DFT results

COS on clean Ir(111) (associative (non-dissociative) adsorption at 0.98 nm⁻²) was studied in rev-vdW-DF2 (remark: at best metastable, as a reacted form is lower in r2SCAN+rVV10), where its shortest interfacial C-Ir bond, adsorbate C to substrate Ir equals 2.00 angstrom.

a cyclo[CH₂CH₂CHCHCH] adsorbate on IrSi(011) with Si termination (axes b < a < c) was studied in rev-vdW-DF2, where its nearest-neighbour C_ads–Ir_surf distance equals 2.22 angstrom, its nearest-neighbour C_ads–Si_surf distance equals 1.90 angstrom and its r_max(C–C), adsorbate-internal bonds equals 1.56 angstrom.

CH₂CCH₂ on the Al/Ir-terminated (110) surface of IrAl was studied in rev-vdW-DF2, where its nearest-neighbour C_ads–Ir_surf distance equals 2.18 angstrom, its nearest-neighbour C_ads–Al_surf distance equals 1.99 angstrom, its C-H bond length of the adsorbed species equals 1.10 angstrom and its r_max(C–C), adsorbate-internal bonds equals 1.45 angstrom.